Simulation summary

According to HSE06 hybrid DFT, strontium calcium vanadium oxide (SrCa2V2O8) (C2/m, monoclinic) has a mean distance from Ca to its 6 nearest neighbours of 2.462 Å and a mean distance from Sr to its 6 nearest neighbours of 2.555 Å.